Al<sub>6</sub>N<sub>5</sub>P (Cm), cell parameters taken from Ga<sub>6</sub>N<sub>5</sub>P; PBE; average nearest-neighbor distance 1.991 Å; average distance from the Al site to its 4 nearest neighbors 2.047 Å
Zn<sub>2</sub>SbBr (P3m1), +3% [1-100] uniaxial strain, lateral dimensions fixed; PBE+D3(BJ); average nearest-neighbor distance 2.591 Å; shortest Br nearest-neighbour distance 2.681 Å; d<sub>max</sub> from Br to its first coordination shell 3.108 Å
RuCoNi (C2/m), +3% uniaxial strain along [010], other dimensions held; r²SCAN; average nearest-neighbor distance 2.479 Å; shortest Ru nearest-neighbour distance 2.563 Å; d<sub>max</sub> from Ru to its first coordination shell 2.710 Å
2H-silicon carbide, +2.4% [1-100] uniaxial strain, lateral dimensions fixed; PBEsol; average nearest-neighbor distance 1.898 Å; shortest C nearest-neighbour distance 1.898 Å; d<sub>max</sub> from C to its first coordination shell 1.912 Å